First-principles data

compound & symmetry & case & method & remark & result \\
\hline
VW$_3$Se$_8$ & Pmm2 & -0.5% biaxial strain in the (010) plane & r2SCAN+D3(BJ) & - & density of states within about 0.4 eV of the Fermi energy 0.280 states/eV per atom; energy relative to the unstrained structure 0.729 meV atom⁻¹; average in-plane stress (tensile positive) -1.164 GPa \\
MnCoNi$_2$ & Pmmm & +1.5% biaxial strain in the (001) plane, other dimensions held & DFT (LDA) & - & density of states within about 0.4 eV of the Fermi energy 1.376 states/eV per atom; largest on-site spin moment 2.672 Bohr magnetons \\
Sc$_3$SnO$_2$ & P6$_3$/mmc & +1.5% shear strain between [0001] and [1-100] & DFT-r2SCAN & - & density of states within about 0.4 eV of the Fermi energy 0.460 states/eV per atom; energy relative to the unstrained structure 0.870 meV atom⁻¹; stress in shear 1.272 GPa \\
Co$_5$Si & Cmmm & no spin & DFT-r2SCAN & - & density of states within about 0.4 eV of the Fermi energy 1.447 states/eV per atom \\
HfZrV$_6$Ge$_4$ & Amm2 & +2.4% biaxial strain in the (001) plane, other dimensions held & DFT-r2SCAN & doubtful: the average over energy may be far from the value at the Fermi level itself, and can even change the other way & density of states within about 0.4 eV of the Fermi energy 0.533 states/eV per atom \\
ordered NbAs$_{0.5}$P$_{0.5}$ & Cm & +3% uniaxial strain along [001], other dimensions held & LAK & - & density of states within about 0.4 eV of the Fermi energy 0.251 states/eV per atom \\
MnPd2Pt9 & P4/mmm & on the lattice of MnCo2Pt9 & DFT-PBEsol & - & density of states within about 0.4 eV of the Fermi energy 1.210 states/eV per atom; spin polarization around the Fermi energy 13.51 %; Voigt–Reuss–Hill shear modulus 98.20 GPa; Hill Young's modulus E$_H$ 266.8 GPa; elastic constant C$_{11}$ 400.9 GPa; elastic constant C$_{12}$ 280.7 GPa \\
Pd$_4$HgO$_8$ & R$\bar{3}$m & on the lattice of Pd4ZnO8 & MGGAC & - & density of states within about 0.4 eV of the Fermi energy 0.663 states/eV per atom \\
NiPdZn10 & Imm2 & +1.5% uniaxial strain along [010] & DFT-r2SCAN & - & density of states within about 0.4 eV of the Fermi energy 0.275 states/eV per atom; energy relative to the unstrained structure 1.322 meV atom⁻¹; stress along the uniaxial loading direction (positive for tension) 2.137 GPa \\
Sc$_2$Hf$_3$Fe & P6$_3$/mmc & - & DFT-r2SCAN & - & density of states within about 0.4 eV of the Fermi energy 1.346 states/eV per atom; Voigt–Reuss–Hill shear modulus 14.69 GPa; Hill Young's modulus E$_H$ 41.82 GPa; elastic constant C$_{11}$ 158.3 GPa; elastic constant C$_{12}$ 62.54 GPa; elastic constant C$_{13}$ 59.93 GPa \\
Ta4Ru2NiAl9 & P4mm & -4.5% biaxial strain in the (001) plane, other dimensions held & DFT-r2SCAN & - & density of states within about 0.4 eV of the Fermi energy 0.577 states/eV per atom; energy relative to the unstrained structure 79.84 meV atom⁻¹; average in-plane stress (tensile positive) -21.09 GPa \\
Co$_2$CuPtTi$_2$Si$_6$ & Pm & on the lattice of Co2CuPtNi2Si6 & DFT-r2SCAN & - & density of states within about 0.4 eV of the Fermi energy 0.390 states/eV per atom \\
CoFe$_7$B$_4$ & Amm2 & at 9 GPa & DFT-PBEsol & - & density of states within about 0.4 eV of the Fermi energy 0.890 states/eV per atom; spin polarization around the Fermi energy -4.32 %; largest on-site spin moment 1.745 Bohr magnetons \\
VMoP$_2$ & P$\bar{3}$m1 & - & MS2 & - & density of states within about 0.4 eV of the Fermi energy 0.509 states/eV per atom \\
MnPtS$_2$ & R$\bar{3}$m & spins alternating (11-20) planes & mBEEF & - & density of states within about 0.4 eV of the Fermi energy 0.621 states/eV per atom; largest on-site spin moment 2.258 Bohr magnetons \\
HgPbF$_6$ & P$\bar{3}$ & - & v2-sregTM & - & density of states within about 0.4 eV of the Fermi energy 0.162 states/eV per atom \\
ordered Sr$_{1.5}$Ca$_{1.5}$Pb$_5$ & C2 & on the lattice of Sr3Ca3Sn10 & DFT-r2SCAN & - & density of states within about 0.4 eV of the Fermi energy 0.420 states/eV per atom \\
TaNbS$_2$Te$_2$ & P3m1 & - & r2SCAN+D3(BJ) & - & density of states within about 0.4 eV of the Fermi energy 0.719 states/eV per atom \\
SrCd2YTe4 & Imma & Imma order with 62% unlike pairs & DFT (LDA) & - & density of states within about 0.4 eV of the Fermi energy 0.421 states/eV per atom \\
IrO$_3$ & R$\bar{3}$c & - & MS-B86bl & - & density of states within about 0.4 eV of the Fermi energy 0.528 states/eV per atom \\
Fe6In2SnPb3 & Imm2 & at 3 GPa & DFT-PBEsol & not the ground state; doubtful: the average over energy may be far from the value at the Fermi level itself, and can even change the other way & density of states within about 0.4 eV of the Fermi energy 0.707 states/eV per atom \\
NiCu6Al7 & P2/m & - & DFT-HSE06 & doubtful & density of states within about 0.4 eV of the Fermi energy 0.171 states/eV per atom \\
GeIrSi & Pnma & - & LAK & - & density of states within about 0.4 eV of the Fermi energy 0.343 states/eV per atom \\
Pb2Bi2S7 & Imma & - & GAM & doubtful & density of states within about 0.4 eV of the Fermi energy 0.288 states/eV per atom \\
ordered NbMo$_{2.5}$W$_{2.5}$ & P2/c & - & DFT-HSE06 & - & density of states within about 0.4 eV of the Fermi energy 0.369 states/eV per atom \\
PtIn2 & I4/mcm & - & DFT-PBEsol & - & density of states within about 0.4 eV of the Fermi energy 0.394 states/eV per atom \\
YZn$_2$AlGa & P4/nmm & - & DFT-r2SCAN & - & density of states within about 0.4 eV of the Fermi energy 0.236 states/eV per atom; energy relative to the ordered Pma2 structure -34.35 meV atom⁻¹ \\
NbSTe & Cm & at 3 GPa & rev-vdW-DF2 & doubtful: the average over energy may be far from the value at the Fermi level itself, and can even change the other way & density of states within about 0.4 eV of the Fermi energy 0.693 states/eV per atom \\
Hf$_4$CoNi$_3$Si$_4$ & Pmm2 & on the lattice of V4CoNi3Si4 & vdW-DF-C09 & - & density of states within about 0.4 eV of the Fermi energy 0.460 states/eV per atom \\
ordered VSe$_{1.5}$Te$_{0.5}$ & P$\bar{6}$m2 & - & r2SCAN+rVV10 & - & density of states within about 0.4 eV of the Fermi energy 0.321 states/eV per atom; spin polarization around the Fermi energy 7.92 %; largest on-site spin moment 1.188 Bohr magnetons \\
NpSi & P2$_1$/m & +4.5% biaxial strain in the (100) plane, other dimensions held & DFT-HSE06 & - & density of states within about 0.4 eV of the Fermi energy 0.559 states/eV per atom; largest on-site spin moment 3.814 Bohr magnetons \\
CuRh$_5$Al$_9$ & R3 & at 9 GPa & DFT (LDA) & - & density of states within about 0.4 eV of the Fermi energy 0.415 states/eV per atom \\